Computed values

Compound, Space group, Method, Remark, Result
Y3AgIn3Ge2, P-62m, r2SCAN, "metallic, and in good metals electrons carry most of the heat", bulk over shear modulus 2.21; longitudinal sound speed 4.19 km/s; transverse sound speed 2.22 km/s; mean sound speed 2.49 km/s; Debye temperature 261 K; minimum lattice thermal conductivity 0.60 W/(m K)
In2VCl2F2, C2/m, r²SCAN+U+rVV10 shifted to the HSE06 gap, -, refractive index at long wavelengths 2.17; electronic permittivity 4.69; refractive index at 589 nm 2.40; birefringence at long wavelengths 0.291; birefringence at 589 nm 0.541; onset of direct absorption at 1 per μm 2.04 eV